Computed values

[r2SCAN meta-GGA] Mg6PdAg2 (P-3m1): free-carrier plasma frequency = 7.25 eV, RMS Fermi velocity = 11.4 ×10⁵ m/s, bulk resistivity × electron mean free path = 10.9 ×10⁻¹⁶ Ω m², lowest free-carrier plasma energy = 6.88 eV, maximum Drude plasma frequency = 7.42 eV, resistivity × MFP along the best axis = 10.5 ×10⁻¹⁶ Ω m²